crystal, space group, system, theory, remark, result
α-cristobalite SiO2(101) with 4.9 single silanols per nm², -, "etch step (*NH)2(*O)SiF + CH3F(g) → (*NH)(*O)SiF2 + *NH(CH3) (CH3F breaking the Si-N back bond; NH in place of two of the site's O neighbours), 1.63 nm² cell", HSE06-D3(BJ)//r²SCAN+rVV10, r2SCAN+rVV10 missed its lab check on barriers; a lower path may exist, activation barrier (from the adsorbed state) 3.30 eV; transition-state energy (relative to the separated reactants) 2.83 eV; reverse barrier (from an intermediate) 2.87 eV
noncentrosymmetric orthorhombic Pca2₁ polymorph of Hf0.5Zr0.5O2, -, "(001) film at 0% biaxial strain, one quasi-random Hf16Zr16O64 cell, uniform polarization reversal with oxygen crossing the cation planes, through Pbcm", r²SCAN, the same calculation in r2SCAN+rVV10 missed its lab check; real films switch at far lower fields, intrinsic coercive field from the path's steepest slope (forward) 16.7 MV/cm; intrinsic coercive field from the path's steepest slope (backward) 16.7 MV/cm
OH-terminated α-Al2O3(0001) with a bridging-OH coverage of 15.3 per nm², -, "reaction O-H* + O-SiH2(NEt2)* → (O)2SiH2* + HNEt2 (later ligand exchange; following O-H* + SiH2(NEt2)2 → O-SiH2(NEt2)* + HNEt2; the grafted Si is bonded to one O of the surface), 1.37 nm² cell", transition-state theory on rev-vdW-DF2//r²SCAN+rVV10, r2SCAN+rVV10 missed its lab check on barriers; a higher saddle may lie on the way, log10 of the rate constant of crossing the barrier in s⁻¹ (100 °C) 3.3; log10 of the rate constant of crossing the barrier in s⁻¹ (200 °C) 5.1; log10 of the rate constant of crossing the barrier in s⁻¹ (300 °C) 6.4; log10 of the rate constant of crossing the barrier in s⁻¹ (400 °C) 7.2
gaseous W(iPr)F5, -, name: pentafluoro(isopropyl)tungsten, binary-encounter-Bethe (BEB) theory on Hartree-Fock orbitals with an ωB97M-V threshold, not checked against measurements; Hartree-Fock's electronic state may differ from DFT's, peak total electron-impact ionization cross section 15.0 Å²; electron energy at the peak of the ionization cross section 103 eV
a-In–Ga–Zn–O with cation ratio In:Ga:Zn = 4:2:3, -, "Zn atom (neighbours O at 1.92, 1.96, 1.99 and 2.02 Å; nearest metal Ga at 3.07 Å; 2.33 Å from the defect) at an O vacancy (charge +1; the missing O was bonded to 1 In, 1 Ga and 1 Zn; nearest metals Ga at 1.9 Å, Zn at 2.3 Å, In at 2.6 Å, Zn at 3.0 Å and In at 3.5 Å)", HSE06 on r²SCAN geometries, not checked against measurements; a learned potential made the glass; it may ionize in a larger cell; the isotropic part lacks core polarization; this form is never the stable one in HSE06, isotropic ⁶⁷Zn hyperfine coupling -3.1 MHz; principal ⁶⁷Zn hyperfine value (smallest in size) 0.7 MHz; principal ⁶⁷Zn hyperfine value (middle in size) -4.4 MHz; principal ⁶⁷Zn hyperfine value (largest in size) -5.6 MHz
non-crystalline SiBCN with 8 atom % H (represented by Si28B24N54C8H10), -, "reaction B-C + NH3 → B-NH2 + H-C of one molecule with one B-C bond, at one 1.72 Å bond picked for a low transition state, with the attacked B bonded to 1 N and 2 C, and the leaving C to 4 B at angles of 87°, 109° and 119° to the bond, at the transition state", r²SCAN+rVV10, the glass is a bond-switching model, imaginary wavenumber with the rest of the glass held still 1088 cm-1; distance from the attacked B to the leaving C 2.93 Å; distance from the attacked B to the molecule's N 1.46 Å; distance from the molecule's N to the transferred H 1.24 Å; distance from the leaving C to the transferred H 1.60 Å
Ge–F bond cleavage in Ge(OH)3-F by OH⁻ in aqueous solution, -, "3 further explicit waters, etchant at 1 mol/L, an alternative to the lowest path found, associative path", PBE0-D3(BJ)/SMD//B3LYP-D4, this method missed its lab check, Gibbs energy barrier at 25 °C (largest rise from the reactants or any minimum reached first) 30.6 kJ/mol
SrZrO3 crystallized in a perovskite lattice, -, "(110) film at -2% biaxial strain, space group Pnma, pseudocubic axes a ≤ b", PBEsol on r²SCAN+rVV10 geometries, not checked against measurements, mean Born effective charge of O along a -2.80 e; mean Born effective charge of O along b -2.80 e; mean Born effective charge of O along c -2.82 e
dissociative attachment process e + CHBr2 → Br⁻ + CHBr in the gas phase, -, -, CCSD(T)//ωB97X-D3(BJ), not checked against measurements; a ground state's spin is unsure; spin-contaminated, thermochemical threshold energy at 0 K -0.32 eV
Sn ad-cluster of 6 atoms on Ru(0001), -, "lowest form found, unreacted with the surface", r²SCAN+rVV10, this method missed its lab check; the program warned about an electronic state, energy to detach one atom as an isolated adatom 0.19 eV
pseudomorphic Pb on Nb(100), -, -, rev-vdW-DF2, the same calculation in r2SCAN+rVV10 missed its lab check on wetting; the program warned about an electronic state, binding energy per atom of the first monolayer against free atoms (positive if bound) 4.13 eV
single In interstitial in low-density amorphous SiO2, -, mean over cells' lowest sites, HSE06 on r²SCAN geometries, not checked against measurements; the glass is a bond-switching model, transition level above valence band (+2/+1) 0.19 eV; transition level above valence band (+1/0) 5.79 eV
clean W(110), -, "one impact of a neutral 25 eV Ar atom, incident along the normal, aimed at a point 0.1 Å from the middle of the widest gap between the top atoms, on a line that passes 1.57 Å from W at the top and 1.73 Å from W at the top, slab at 0 K", r²SCAN molecular dynamics, "one trajectory, not a mean", "kinetic energy of the atoms that stay (at the run's end, after 429 fs) 6.61 eV; gain in potential energy (at the run's end, after 429 fs) 6.80 eV; energy carried off by the damping that stands for the surrounding solid (at the run's end, after 429 fs) 6.78 eV"
the gas-phase reaction Hf(CH3O)(MeCp)2(CH3) + C6H5OH → Hf(OC6H5)(CH3O)(MeCp)(CH3) + MeCpH, -, "second reactant: a molecular model of a phenolic hydroxyl; surface modeled: an oxidised carbon mask, or a resist; MeCpH: 1-methylcyclopentadiene", PBE0-D3(BJ)//ωB97X-D3(BJ), "not checked against measurements; part of the path wasn't followed, so the barrier may be higher", "activation enthalpy at 298 K (from separated reactants, singlet path) 44.6 kJ/mol"
gas-phase reaction MoO2Br2 + NH3 → MoO2Br(NH2) + HBr, -, -, ωB97M(2)//PBE0-D3(BJ), not checked against measurements; the barrier from the reactants' complex may be much higher, "activation enthalpy at 298 K (one step, from separated reactants) 82.0 kJ/mol"
OH⁻-induced Ge–O bond breaking in the oxidized-SiGe model compound Ge(OH)3-OSiH3 in water, -, "3 further explicit waters, etchant at 1 mol/L, an alternative to the lowest path found, associative path", PBE0-D3(BJ)/SMD//B3LYP-D4, this method missed its lab check, Gibbs energy barrier at 25 °C (largest rise from the reactants or any minimum reached first) 37.7 kJ/mol
gaseous NHCl⁺, -, "triplet, cation of: chlorohydridonitrogen", ωB97X-D3(BJ), a ground state's spin is unsure, zero-point energy 0.330 eV
"near-interfacial V_O defect with one N atom added, a-Al2O3 on a-SiO2", -, 1.2 Å into the amorphous Al2O3 from interface 1, HSE06, one site in one model; this method missed its lab check, transition level above valence band of amorphous Al2O3 (0/-1) 2.28 eV
monoclinic HfO2, P21/c, "N on O's site, threefold O site, charge -1, no free-carrier scattering, 1e20 defects/cm³, averaged over directions", r²SCAN + T-matrix and Boltzmann transport, this method missed its lab check on dopants that give free carriers; the defect's scattering is probably a little low; the host's anharmonic force constants fit less well than usual, reduction of the lattice thermal conductivity at 300 K 2.7 %; added thermal resistivity at 300 K 2.1 m K/kW
the transition state of the gas-phase oxidative addition RhCl(CO) + CH4 → RhH(CH3)Cl(CO), -, singlet path, ωB97X-D3(BJ), -, magnitude of the imaginary frequency 863 cm-1; total Hirshfeld charge on the first reactant's atoms -0.07 e
ligand-exchange pathway from SiCl4 + AlH3 to SiHCl3 + AlH2Cl in the gas phase, -, -, transition-state theory with Eckart tunneling on ωB97M-V//ωB97X-D3(BJ), not checked against measurements, "log10 of the rate constant in cm³ molecule⁻¹ s⁻¹ (100 °C, high-pressure limit) -15.0; log10 of the rate constant in cm³ molecule⁻¹ s⁻¹ (200 °C, high-pressure limit) -14.6; log10 of the rate constant in cm³ molecule⁻¹ s⁻¹ (300 °C, high-pressure limit) -14.4; log10 of the rate constant in cm³ molecule⁻¹ s⁻¹ (400 °C, high-pressure limit) -14.2"
pair of neutral Mg and In atoms in vacuum, -, "lowest electronic state found, spin-unrestricted", scalar-relativistic r²SCAN, -, expectation value of S² (0.2 Å apart) 0.75; expectation value of S² (0.25 Å apart) 0.75; expectation value of S² (0.3 Å apart) 0.75; expectation value of S² (0.35 Å apart) 0.75; expectation value of S² (0.4 Å apart) 0.76; expectation value of S² (0.45 Å apart) 0.76
amorphous Ga-Zn-O with Ga:Zn = 2:1, -, "Zn atom (bonded to 4 O; to 5 O without the defect; 2.43 Å from the defect) at interstitial H (charge +1; as a hydroxyl; nearest metals Zn at 2.2 Å, Zn at 2.4 Å, Zn at 2.5 Å, Ga at 2.7 Å and Zn at 2.9 Å)", r²SCAN, "not checked against measurements; a learned potential made the glass; without the cell's charged background, about 0.2 eV higher per unit of positive charge; with the core hole its sign may differ", initial-state Zn 1s binding-energy shift (relative to its element's mean in the defect-free film) 0.16 eV; initial-state Zn 1s binding-energy shift (relative to the same atom without the defect) 0.59 eV
gas-phase SH⁺ formation via e⁻ + B(SH)3 → B(SH)2 + SH⁺ + 2e⁻, -, -, ωB97M-V//ωB97X-D3(BJ), not checked against measurements, thermochemical threshold energy at 0 K 14.74 eV